First-principles data

We ran HSE06 on Mg on Hf's site near the interface of monoclinic HfO2(001) on amorphous SiO2 (1.2 Å into the monoclinic HfO2 from interface 2, at a site bonded to 7 O) (remark: one site in one model; a metastable level; involves a charge at which the stack's own anions bond to each other; this method missed its lab check) and found that its vertical level above valence band of monoclinic HfO2 (charge +1 to 0) is 2.77 eV, its relaxation energy after the vertical transition (charge +1 to 0) is 1.64 eV, its vertical level above valence band of monoclinic HfO2 (charge 0 to +1) is 0.12 eV, its relaxation energy after the vertical transition (charge 0 to +1) is 1.00 eV and its mass-weighted displacement ΔQ between the charge states (+1/0) is 2.8 amu^½ Å.